Simulation summary

[r²SCAN] Hf6C5N [C2/m, No. 12], W in dilute solid solution: E_sol(W) = 0.48 eV, solution enthalpy ΔH_sol of W at the solid solubility limit = 0.84 eV, relaxation volume of the W solute = -5.0 Å^3
[r²SCAN] YHf2N3 [P-3m1], dilute W solute: E_sol(W) = 2.25 eV, solution enthalpy ΔH_sol of W at the solid solubility limit = 2.25 eV, relaxation volume of the W solute = -3.2 Å^3
[r²SCAN] Ta5HfC6 [C2/m, No. 12], W in dilute solid solution: E_sol(W) = 0.47 eV, solution enthalpy ΔH_sol of W at the solid solubility limit = 0.83 eV, relaxation volume of the W solute = -1.6 Å^3
[r²SCAN] Ti6C5 [C2/m, No. 12], W in dilute solid solution: E_sol(W) = -0.05 eV, solution enthalpy ΔH_sol of W at the solid solubility limit = -0.05 eV, relaxation volume of the W solute = -0.5 Å^3
[r²SCAN] ordered Hf0.8Zr0.2C [I4/m, No. 87], W in dilute solid solution: E_sol(W) = -0.20 eV, solution enthalpy ΔH_sol of W at the solid solubility limit = 0.15 eV, relaxation volume of the W solute = -7.2 Å^3
[r²SCAN] GaV8C4 [C2/m, No. 12], W in dilute solid solution: E_sol(W) = 0.24 eV, solution enthalpy ΔH_sol of W at the solid solubility limit = 0.26 eV, relaxation volume of the W solute = -0.1 Å^3
[r²SCAN] CoNi3Si8 [Pm-3m], dilute W solute: E_sol(W) = 1.56 eV, solution enthalpy ΔH_sol of W at the solid solubility limit = 2.22 eV, relaxation volume of the W solute = 15.5 Å^3
[r²SCAN] Ti3Si [P6_3/mmc, No. 194], W in dilute solid solution: E_sol(W) = 0.65 eV, solution enthalpy ΔH_sol of W at the solid solubility limit = 0.76 eV, relaxation volume of the W solute = -0.7 Å^3
[r²SCAN] monoclinic Nb6C5 [C2/m], dilute W solute: E_sol(W) = 0.27 eV, solution enthalpy ΔH_sol of W at the solid solubility limit = 0.57 eV, relaxation volume of the W solute = -1.8 Å^3